Computed values

Ga1 P1 (F-43m, #216), γ-line for a rigid shift of 1/6[11-2] on the (111) plane, glide set, free-hole concentration of 10×10²⁰ cm⁻³ by PBEsol on r2SCAN geometries (remark: not checked against measurements) => unstable stacking fault energy γ_usf with relaxation only normal to the slip plane 1159 mJ/m², generalized stacking fault energy (GSFE) at the end of the slip path, relaxed only normal to the fault plane 35.8 mJ/m²